DFT results

Hf3CeO8 (P-1, no. 2) / r2SCAN shifted to the HSE06 gap / refractive index at long wavelengths: 2.12 / electronic permittivity: 4.52 / refractive index at 589 nm: 2.18 / birefringence at long wavelengths: 0.061 / birefringence at 589 nm: 0.067 / Abbe number: 28
LiSrNpO5 (C2/c) / r2SCAN shifted to the HSE06 gap / refractive index at long wavelengths: 1.98 / electronic permittivity: 3.93 / refractive index at 589 nm: 2.05 / birefringence at long wavelengths: 0.059 / birefringence at 589 nm: 0.037 / Abbe number: 19
AlFeCrHf (F-43m, no. 216) / r2SCAN shifted to the HSE06 gap / refractive index at long wavelengths: 4.36 / electronic permittivity: 19.0 / refractive index at 589 nm: 6.30 / onset of direct absorption at 1 per μm: 1.70 eV / calculated onset above band gap: 0.47 eV / onset of direct absorption at 10 per μm: 2.07 eV
Al3EuCaO7 (P2_1, no. 4) / r2SCAN shifted to the HSE06 gap / refractive index at long wavelengths: 1.71 / electronic permittivity: 2.93 / refractive index at 589 nm: 1.75 / birefringence at long wavelengths: 0.034 / birefringence at 589 nm: 0.053 / Abbe number: 21
BiMnSe2I (C2/m) / r2SCAN+rVV10 shifted to the HSE06 gap / refractive index at long wavelengths: 3.09 / electronic permittivity: 9.53 / refractive index at 589 nm: 3.58 / birefringence at long wavelengths: 0.261 / birefringence at 589 nm: 0.440 / onset of direct absorption at 1 per μm: 2.43 eV
AuAl5S8 (F-43m) / r2SCAN shifted to the HSE06 gap / refractive index at long wavelengths: 2.54 / electronic permittivity: 6.43 / refractive index at 589 nm: 2.71 / onset of direct absorption at 1 per μm: 2.36 eV / calculated onset above band gap: 0.29 eV / onset of direct absorption at 10 per μm: 3.83 eV
Mg2PbCl6 (P-31m, no. 162) / r2SCAN+rVV10 shifted to the HSE06 gap / refractive index at long wavelengths: 1.85 / electronic permittivity: 3.44 / refractive index at 589 nm: 1.90 / birefringence at long wavelengths: 0.004 / birefringence at 589 nm: 0.005 / Abbe number: 29
PuZnCl6 (P-31m, no. 162) / r2SCAN+rVV10 shifted to the HSE06 gap / refractive index at long wavelengths: 1.86 / electronic permittivity: 3.46 / refractive index at 589 nm: 1.91 / birefringence at long wavelengths: 0.147 / birefringence at 589 nm: 0.178 / onset of direct absorption at 1 per μm: 2.71 eV